amorphous Si3N4 with 4.3 NH2 and 4.3 NH per nm², methoxytrimethylsilane adsorbed, 1.16 nm² cell, gas at 10 Pa / transition-state theory on ωB97M-V//r²SCAN+rVV10 (remark: not checked against measurements; one patch of a glass that a learned potential made; the slab has a lower form) / log10 of the equilibrium fractional coverage by the intact molecule, ignoring reactions (250 °C): -6.4
methylated amorphous SiO$_2$ as a model for SiOCH, with 2.8 Si–CH$_3$ nm⁻² and 1.4 OH nm⁻², bis(ethylcyclopentadienyl)ruthenium adsorbed on a full inhibitor layer of octylphosphonic acid (bound by OctPO3H2 + OH* → PC8H18O3* + H2O; 0.7 per nm²), 1.45 nm² surface unit cell, gas-phase pressure of 10 Pa / transition-state theory on HSE06-D3(BJ)//r²SCAN+rVV10 (remark: not checked against measurements; one patch of a glass that a learned potential made; the slab may have a lower form; with estimated vibrations) / log10 of the equilibrium fractional coverage by the intact molecule, ignoring reactions (250 °C): -5.5
pristine Cu(111), HfCl4 adsorbed on a full inhibitor layer of butyl(dimethylamino)dimethylsilane (bound by SiMe2(nBu)(NMe2) → SiC8H20N* + ½ H2; 1.3 per nm²), 1.48 nm² surface unit cell, gas-phase pressure of 10 Pa / transition-state theory on rev-vdW-DF2//r²SCAN+rVV10 (remark: not checked against measurements; it binds more strongly between the inhibitors; rates may be too high at low temperature; with estimated vibrations) / log10 of the equilibrium fractional coverage by the intact molecule, ignoring reactions (250 °C): -8.6
H-terminated Ru(0001) with one H atom in every fcc hollow, H2 adsorbed, 1.01 nm² surface unit cell, gas-phase pressure of 10 Pa / transition-state theory on optB88-vdW//r²SCAN+rVV10 (remark: not checked against measurements) / log10 of the equilibrium fractional coverage by the intact molecule, ignoring reactions (250 °C): -6.3
amorphous HfO$_2$ surface with an OH density of 6.7 nm⁻², bis(ethylcyclopentadienyl)ruthenium adsorbed on a full inhibitor layer of butylphosphonic acid (bound by BuPO3H2 + OH* → PC4H10O3* + H2O; 3.3 per nm²), 1.19 nm² surface unit cell, gas-phase pressure of 10 Pa / transition-state theory on HSE06-D3(BJ)//r²SCAN+rVV10 (remark: not checked against measurements; one patch of a glass that a learned potential made; with estimated vibrations) / log10 of the equilibrium fractional coverage by the intact molecule, ignoring reactions (250 °C): -7.6
bare W(110), trichloro(cyclopentadienyl)hafnium adsorbed on a full inhibitor layer of acetic acid (bound by AcOH → C2H3O2* + ½ H2; 7.4 per nm²), less one molecule per cell,, 1.48 nm² cell, gas at 10 Pa / transition-state theory on optB88-vdW//r²SCAN+rVV10 (remark: not checked against measurements; a better pose may have been missed; with estimated vibrations) / log10 of the equilibrium fractional coverage by the intact molecule, ignoring reactions (250 °C): -9.6
amorphous Al$_2$O$_3$ surface with an OH density of 7.2 nm⁻², bis(tert-butylimido)bis(dimethylamido)molybdenum adsorbed on a full inhibitor layer of ethanol (bound by EtOH + OH* → C2H5O* + H2O; 5.4 per nm²), less one molecule per cell,, 1.11 nm² surface unit cell, gas-phase pressure of 10 Pa / transition-state theory on ωB97M-V//r²SCAN+rVV10 (remark: not checked against measurements; crowded by its periodic images; one patch of a glass that a learned potential made; the slab has a lower form; with estimated vibrations) / log10 of the equilibrium fractional coverage by the intact molecule, ignoring reactions (250 °C): -5.4
pristine Mo(110), (1-ethyl-1,4-cyclohexadiene)(ethylbenzene)ruthenium adsorbed, 1.12 nm² surface unit cell, gas-phase pressure of 10 Pa / transition-state theory on rev-vdW-DF2//r²SCAN+rVV10 (remark: this method missed its lab check on desorption; crowded by its periodic images; the adsorbed molecule has a nearly broken bond) / log10 of the equilibrium fractional coverage by the intact molecule, ignoring reactions (250 °C): 0.0
bare TiN(100), bis(ethylcyclopentadienyl)ruthenium adsorbed on a full inhibitor layer of pyridine (bound by pyridine → C5H4N* + ½ H2; 4.5 per nm²), 1.78 nm² cell, gas at 10 Pa / transition-state theory on rev-vdW-DF2//r²SCAN+rVV10 (remark: not checked against measurements; with estimated vibrations) / log10 of the equilibrium fractional coverage by the intact molecule, ignoring reactions (250 °C): -9.4